We ran DFT-r2SCAN on barium-doped ZrO₂ in the polar Pca2_1 phase, Ba on 3.12% of cation sites with compensating V_O on 1.56% of O sites ((001) film with εxx = εyy = +1% in the film plane, one Zr₃₁BaO₆₃ SQS supercell, homogeneous reversal via space group Pbcm, O atoms traversing the cation planes) (remark: the same calculation in r2SCAN+rVV10 missed its lab check; real films switch at far lower fields) and found that its forward intrinsic coercive field (maximum-slope estimate from the switching path) is 15.6 MV/cm and its backward intrinsic coercive field (maximum-slope estimate from the switching path) is 15.0 MV/cm.
When polar o-ZrO₂ co-doped with cation-site Ga (3.12%) and anion-site F (1.56%) (zero pressure, single Zr₃₁GaO₆₃F SQS realization, uniform (no nucleation or domain walls) switching through the tetragonal phase) is calculated with DFT (LDA) (remark: the same calculation in r2SCAN+rVV10 missed its lab check; real films switch at far lower fields), the forward intrinsic coercive field (maximum-slope estimate from the switching path) is 9.1 MV/cm and the backward intrinsic coercive field (maximum-slope estimate from the switching path) is 7.9 MV/cm.
We ran DFT (LDA) on wurtzite Ga₀.₇₅Sc₀.₂₅N:O with 12.5% anion-site substitution and 4.17% of cation sites vacant for charge compensation (zero stress, single Ga₃₄Sc₁₂N₄₂O₆ SQS, homogeneous polarization switching via the nonpolar h-BN-like phase) (remark: the same calculation in r2SCAN+rVV10 missed its lab check; real films switch at far lower fields) and found that its forward intrinsic coercive field (maximum-slope estimate from the switching path) is 24.8 MV/cm and its backward intrinsic coercive field (maximum-slope estimate from the switching path) is 24.4 MV/cm.
When HfO₂:Al (Pca2₁, Al on 6.25% of cation sites, 1.56% of O sites vacant for charge balance), dopants filling adjacent (010) cation planes in turn (stress: 0, cell: Hf₃₀Al₂O₆₃, polarization switching: homogeneous, path: via tetragonal) is calculated with r2SCAN+rVV10 (remark: this method missed its lab check; real films switch at far lower fields), the forward intrinsic coercive field (maximum-slope estimate from the switching path) is 11.0 MV/cm and the backward intrinsic coercive field (maximum-slope estimate from the switching path) is 6.6 MV/cm.
When Gd,Ti-codoped polar orthorhombic (Pca2_1) ZrO₂ with Gd on 6.25% and Ti on 3.12% of the cation sites and compensating vacancies on 1.56% of the O sites (zero pressure, single Zr₂₉Gd₂TiO₆₃ SQS realization, uniform (no nucleation or domain walls) switching through the tetragonal phase) is calculated with DFT (LDA) (remark: the same calculation in r2SCAN+rVV10 missed its lab check; real films switch at far lower fields), the forward intrinsic coercive field (maximum-slope estimate from the switching path) is 8.9 MV/cm and the backward intrinsic coercive field (maximum-slope estimate from the switching path) is 8.6 MV/cm.
We ran DFT-r2SCAN on polar orthorhombic HfO₂ (space group Pca2₁) ((111) film, -3% biaxial strain, homogeneous switching with exchange of the polar and spacer layers) (remark: the same calculation in r2SCAN+rVV10 missed its lab check; real films switch at far lower fields) and found that its forward intrinsic coercive field (maximum-slope estimate from the switching path) is 13.3 MV/cm and its backward intrinsic coercive field (maximum-slope estimate from the switching path) is 16.4 MV/cm.
We ran DFT (LDA) on wz-Al₀.₆₇Sc₀.₃₃N with a cation-site La concentration of 16.7% (Al₂₄Sc₁₆La₈N₄₈ SQS (one configuration), (0001) film strained biaxially by -3%, homogeneous +P to -P or reverse switching through the layered hexagonal structure) (remark: the same calculation in r2SCAN+rVV10 missed its lab check; real films switch at far lower fields) and found that its forward intrinsic coercive field (maximum-slope estimate from the switching path) is 39.1 MV/cm and its backward intrinsic coercive field (maximum-slope estimate from the switching path) is 40.3 MV/cm.
We ran DFT-PBEsol on wurtzite AlN with Si on 18.8% of the cation sites and compensating vacancies on 6.25% of the cation sites (stress-free, one quasi-random Al36Si9N48 cell, uniform polarization reversal through the layered hexagonal structure) (remark: the same calculation in r2SCAN+rVV10 missed its lab check; real films switch at far lower fields) and found that its forward intrinsic coercive field (maximum-slope estimate from the switching path) is 26.6 MV/cm and its backward intrinsic coercive field (maximum-slope estimate from the switching path) is 27.2 MV/cm.
We ran DFT-PBEsol on wurtzite-type GaN doped with beryllium on 4.17% of the cation sites and oxygen on 4.17% of the anion sites (zero stress, single Ga₄₆Be₂N₄₆O₂ SQS, homogeneous polarization switching via the nonpolar h-BN-like phase) (remark: the same calculation in r2SCAN+rVV10 missed its lab check; real films switch at far lower fields) and found that its forward intrinsic coercive field (maximum-slope estimate from the switching path) is 35.9 MV/cm and its backward intrinsic coercive field (maximum-slope estimate from the switching path) is 35.7 MV/cm.
When calcium-doped HfO₂ in the polar Pca2_1 phase, Ca on 6.25% of cation sites with compensating V_O on 3.12% of O sites (zero external stress, one special quasi-random Hf₃₀Ca₂O₆₂ cell, domain-wall-free switching with interchange of the spacer and polar layers) is calculated with DFT-PBEsol (remark: the same calculation in r2SCAN+rVV10 missed its lab check; real films switch at far lower fields), the forward intrinsic coercive field (maximum-slope estimate from the switching path) is 10.5 MV/cm and the backward intrinsic coercive field (maximum-slope estimate from the switching path) is 5.1 MV/cm.
When wurtzite GaN with Zn on 4.17% of the cation sites and O on 4.17% of the anion sites (stress-free, one quasi-random Ga46Zn2N46O2 cell, uniform polarization reversal through the layered hexagonal structure) is calculated with DFT (LDA) (remark: the same calculation in r2SCAN+rVV10 missed its lab check; real films switch at far lower fields), the forward intrinsic coercive field (maximum-slope estimate from the switching path) is 40.0 MV/cm and the backward intrinsic coercive field (maximum-slope estimate from the switching path) is 40.0 MV/cm.
When Ti-doped polar orthorhombic ZrO₂ (Pca2₁) with Ti on 6.25% of cation sites ((111) film, +1% biaxial strain, Zr₃₀Ti₂O₆₄ SQS cell, homogeneous polarization switching via the tetragonal phase) is calculated with DFT-PBEsol (remark: the same calculation in r2SCAN+rVV10 missed its lab check; real films switch at far lower fields), the forward intrinsic coercive field (maximum-slope estimate from the switching path) is 8.1 MV/cm and the backward intrinsic coercive field (maximum-slope estimate from the switching path) is 10.9 MV/cm.
When polar o-Hf₀.₅Zr₀.₅O₂ co-doped with cation-site Ta (6.25%) and anion-site N (3.12%) (zero external stress, one special quasi-random Hf₁₅Zr₁₅Ta₂O₆₂N₂ cell, domain-wall-free switching with interchange of the spacer and polar layers) is calculated with DFT-r2SCAN (remark: the same calculation in r2SCAN+rVV10 missed its lab check; another path to the same state is lower; real films switch at far lower fields), the forward intrinsic coercive field (maximum-slope estimate from the switching path) is 12.2 MV/cm and the backward intrinsic coercive field (maximum-slope estimate from the switching path) is 11.1 MV/cm.
We ran DFT-PBEsol on wz-GaN with a cation-site B concentration of 4.17% (Ga₄₆B₂N₄₈ SQS (one configuration), (0001) film strained biaxially by +2%, homogeneous +P to -P or reverse switching through the layered hexagonal structure) (remark: the same calculation in r2SCAN+rVV10 missed its lab check; real films switch at far lower fields) and found that its forward intrinsic coercive field (maximum-slope estimate from the switching path) is 36.6 MV/cm and its backward intrinsic coercive field (maximum-slope estimate from the switching path) is 36.6 MV/cm.
We ran DFT-PBEsol on polar orthorhombic (Pca21) ZrO2 with Ga on 6.25% of the cation sites and Nb on 6.25% of the cation sites (stress-free, one quasi-random Zr28Ga2Nb2O64 cell, uniform polarization reversal through the tetragonal structure) (remark: the same calculation in r2SCAN+rVV10 missed its lab check; real films switch at far lower fields) and found that its forward intrinsic coercive field (maximum-slope estimate from the switching path) is 5.3 MV/cm and its backward intrinsic coercive field (maximum-slope estimate from the switching path) is 6.2 MV/cm.
We ran DFT-PBEsol on yttrium-doped ZrO₂ in the polar Pca2_1 phase, Y on 6.25% of cation sites with compensating V_O on 1.56% of O sites ((111) film, -1% biaxial strain, Zr₃₀Y₂O₆₃ SQS cell, homogeneous polarization switching via the tetragonal phase) (remark: the same calculation in r2SCAN+rVV10 missed its lab check; real films switch at far lower fields) and found that its forward intrinsic coercive field (maximum-slope estimate from the switching path) is 6.9 MV/cm and its backward intrinsic coercive field (maximum-slope estimate from the switching path) is 5.8 MV/cm.